Simulation summary

Within RPBE on rescaled rev-vdW-DF2 geometries, Cu in place of one Mo atom 2.1 Å below the Mo(110) surface (remark: the same calculation in rev-vdW-DF2 missed its lab check on pure metals) is found to have a reaction energy ΔE for host + Cu(s) → Cu-substituted host + Mo(s) of 1.11 eV and a ΔE_seg (this site minus the equivalent site at 4.4 Å depth) of 0.05 eV.
amorphous TaN with one Ta atom replaced by W (mean over sites) was studied in PBEsol on r2SCAN geometries (remark: not checked against measurements; a learned potential made the glass), where its substitution energy with bulk W and bulk Ta as reference states equals 1.49 eV.
the Si-terminated PtSi(011) slab with Ru substituted at one Si site 5.1 Å below the surface (axes b < a < c, Ru relaxes off the site) was studied in r2SCAN+rVV10 on rescaled rev-vdW-DF2 geometries (remark: the same calculation in rev-vdW-DF2 missed its lab check on pure metals), where its reaction energy ΔE for host + Ru(s) → Ru-substituted host + Si(s) equals 2.64 eV.
Ni in place of one Co atom 2.1 Å below the Al/Co-terminated CoAl(110) surface was studied in RPBE on rescaled rev-vdW-DF2 geometries (remark: the same calculation in rev-vdW-DF2 missed its lab check on pure metals), where its substitution energy (Ni taken from ferromagnetic solid Ni, Co returned to ferromagnetic solid Co) equals -0.23 eV and its ΔE_seg (this site minus the equivalent site at 4.1 Å depth) equals -0.18 eV.
Within BEEF-vdW on rescaled rev-vdW-DF2 geometries, Ge in place of one Cu atom 1.0 Å below the Al-terminated θ-CuAl2(001) surface (Ge relaxes off the site) (remark: the same calculation in rev-vdW-DF2 missed its lab check on pure metals) is found to have a reaction energy ΔE for host + Ge(s) → Ge-substituted host + Cu(s) of 0.48 eV and a ΔE_seg (this site minus the equivalent site at 3.5 Å depth) of -0.77 eV.
Within BEEF-vdW on rescaled rev-vdW-DF2 geometries, the Si-terminated TaSi2(10-12) slab with Pt substituted at one Si site 1.9 Å below the surface (remark: the same calculation in rev-vdW-DF2 missed its lab check on pure metals) is found to have a reaction energy ΔE for host + Pt(s) → Pt-substituted host + Si(s) of 0.70 eV and a ΔE_seg (this site minus the equivalent site at 4.2 Å depth) of -0.34 eV.
Within r2SCAN+rVV10 on rescaled rev-vdW-DF2 geometries, substitutional Cu on one Si site 0.5 Å below the Si-terminated (112) surface of tetragonal MoSi2 (remark: the same calculation in rev-vdW-DF2 missed its lab check on pure metals) is found to have a reaction energy ΔE for host + Cu(s) → Cu-substituted host + Si(s) of 0.49 eV and a ΔE_seg (this site minus the equivalent site at 4.4 Å depth) of -1.30 eV.
substitutional O at the Ni site 0.5 Å below the Ni/Si-terminated NiSi(111) surface (axes b < a < c, O relaxes off the site) was studied in r2SCAN+rVV10 on rescaled rev-vdW-DF2 geometries (remark: the same calculation in rev-vdW-DF2 missed its lab check on pure metals), where its reaction energy for replacing one Ni with O, consuming H2O(g) and forming H2(g) and ferromagnetic Ni(s) equals 0.07 eV.
Within r2SCAN+rVV10 on rescaled rev-vdW-DF2 geometries, Sc in place of one Ni atom 0.2 Å below the Al/Ni-terminated NiAl(110) surface (Sc relaxes off the site) (remark: the same calculation in rev-vdW-DF2 missed its lab check on pure metals) is found to have an E_f(Sc_Ni) vs. solid Sc and FM bulk Ni of 0.33 eV and a ΔE_seg (this site minus the equivalent site at 4.2 Å depth) of -1.82 eV.
one molybdenum atom incorporated on the scandium sublattice of Al3Sc at 2.6 Å below the Al/Sc-terminated (111) face was studied in BEEF-vdW on rescaled rev-vdW-DF2 geometries (remark: the same calculation in rev-vdW-DF2 missed its lab check on pure metals; run without spin, though it may be magnetic), where its reaction energy ΔE for host + Mo(s) → Mo-substituted host + Sc(s) equals 0.87 eV and its ΔE_seg (this site minus the equivalent site at 4.9 Å depth) equals -0.43 eV.
Within RPBE on rescaled rev-vdW-DF2 geometries, the Si-terminated CoSi2(111) slab with P substituted at one Si site 4.5 Å below the surface (remark: the same calculation in rev-vdW-DF2 missed its lab check on pure metals; the thin clean slab is slightly more stable with its upper planes slid) is found to have a substitutional incorporation energy (P source: gaseous PH3 minus 3/2 H2, Si sink: crystalline Si) of 0.26 eV and a ΔE_seg (this site minus the equivalent site at 6.1 Å depth) of 0.01 eV.
Within r2SCAN, amorphous Pd80Si20 with one Pd atom replaced by W (mean over sites) (remark: not checked against measurements; a learned potential made the glass) is found to have a substitution energy with bulk W and bulk Pd as reference states of 1.72 eV.